{"formula": "IrAuF₆", "sg": "No. 2", "xc": "r2SCAN meta-GGA", "elastic constant (C24) [GPa]": 4.6, "elastic constant (C25) [GPa]": -3.9, "elastic constant (C26) [GPa]": -4.0, "elastic constant (C34) [GPa]": -6.3, "elastic constant (C35) [GPa]": 9.0, "elastic constant (C36) [GPa]": -1.3}
{"formula": "Ac₂CeCs₃Te₆", "sg": "No. 12", "xc": "r²SCAN+rVV10", "sizes of spin moments (with spin-orbit coupling, Ce) [μB]": 1.04, "net spin moment (with spin-orbit coupling) [μB per formula unit]": 0.99}
{"formula": "PdMg₃Ca₂", "sg": "No. 166", "xc": "r2SCAN meta-GGA", "electrons per atom (filled shells, Pd 4d)": 9.7, "band centre from the Fermi level (filled shells, Pd 4d) [eV]": -2.67}
{"formula": "PdNiBa₂O₅", "sg": "No. 36", "xc": "r²SCAN+U", "bulk modulus [GPa]": 85}
{"formula": "BiNiAs", "sg": "No. 31", "xc": "r2SCAN meta-GGA", "mean Bader charge (Ni) [e]": -0.07, "mean Bader charge (Bi) [e]": 0.37, "mean Bader charge (As) [e]": -0.30}
{"formula": "Al₂ZnCuIr₂Zr₃", "sg": "No. 38", "xc": "r2SCAN meta-GGA", "elastic constant (C44) [GPa]": 78.7, "elastic constant (C55) [GPa]": 98.8, "elastic constant (C66) [GPa]": 100}
{"formula": "Zr6RhIn", "sg": "R-3", "xc": "r2SCAN meta-GGA", "bulk modulus [GPa]": 97}
{"formula": "Sc₅CaS₆", "sg": "No. 12", "xc": "r2SCAN meta-GGA", "formation energy [eV/atom]": -2.14}
{"formula": "manganese(II) thiocyanate", "sg": "No. 12", "xc": "r²SCAN+rVV10 shifted to the HSE06 gap", "refractive index at 589 nm (nearly perpendicular to the ab plane)": 1.78, "refractive index at 589 nm (along b)": 1.80, "refractive index at 589 nm (at 9° from a)": 2.58}
{"formula": "Pd₅RhBa₈", "sg": "No. 82", "xc": "r2SCAN meta-GGA", "elastic constant (C16) [GPa]": 0.3}
{"formula": "IrFrCl₆", "sg": "No. 166", "xc": "r²SCAN+rVV10", "volume [Å³/atom]": 29.2}
{"formula": "VTiS₃", "sg": "No. 148", "xc": "r2SCAN meta-GGA", "mean spins with what they induce (V) [μB]": 2.47}
{"formula": "imiterite (Ag2HgS2)", "sg": "P21/c", "xc": "r2SCAN meta-GGA", "gap slope with pressure [meV/GPa]": 37.7, "theoretical gap slope with log volume [eV]": -2.13, "theoretical least direct gap slope with log volume [eV]": -2.15, "hydrostatic bulk modulus [GPa]": 56.5}
{"formula": "Pt₅Pd₆Rh", "sg": "No. 71", "xc": "r2SCAN meta-GGA", "mean Bader charge (Rh) [e]": 0.21, "mean Bader charge (Pd) [e]": 0.11, "mean Bader charge (Pt) [e]": -0.17}
{"formula": "In₂BaSb₄", "sg": "No. 62", "xc": "r²SCAN+rVV10", "volume [Å³/atom]": 32.6}
{"formula": "Sc3Zr3Al2", "sg": "Pmmm", "xc": "r2SCAN meta-GGA", "resistivity times mean free path along worst axis [×10⁻¹⁶ Ω m²]": 31.6}
{"formula": "Sr₄As₂O", "sg": "No. 11", "xc": "r²SCAN+rVV10", "theoretical least direct gap [eV]": 0.64}
{"formula": "aluminum monotelluride", "sg": "No. 187", "xc": "r²SCAN+rVV10", "electron effective mass [m_e]": 0.47}
{"formula": "TiMnGeO₆", "sg": "No. 102", "xc": "r²SCAN+U", "site moments (Mn) [μB]": 2.60}
{"formula": "Ru₄YP₂", "sg": "No. 136", "xc": "r2SCAN meta-GGA", "theoretical band gap [eV]": 0.00}
{"formula": "K3Ag4F12", "sg": "Im-3", "xc": "r2SCAN meta-GGA", "interband ε2 (0.5 eV)": 7.8, "interband ε2 (0.75 eV)": 9.0, "interband ε2 (1 eV)": 6.8, "interband ε2 (1.25 eV)": 4.2, "interband ε2 (1.5 eV)": 2.4, "interband ε2 (2 eV)": 0.58}
{"formula": "RuCo₃La₄O₁₂", "sg": "No. 2", "xc": "r²SCAN+U", "nearest neighbours (Co–O) [Å]": 1.95, "nearest neighbours (Ru–O) [Å]": 1.95, "nearest neighbours (La–O) [Å]": 2.38}
{"formula": "IrSc₃", "sg": "No. 63", "xc": "r2SCAN meta-GGA", "colour CIELAB (L*)": 77, "colour CIELAB (a*)": -2, "colour CIELAB (b*)": 9, "colour CIELAB (C*)": 9}
{"formula": "Zn₄Pt₃PdBa₂", "sg": "No. 115", "xc": "r2SCAN meta-GGA", "interband ε2 (0.5 eV)": 52, "interband ε2 (0.75 eV)": 40, "interband ε2 (1 eV)": 27, "interband ε2 (1.25 eV)": 31, "interband ε2 (1.5 eV)": 29, "interband ε2 (2 eV)": 14}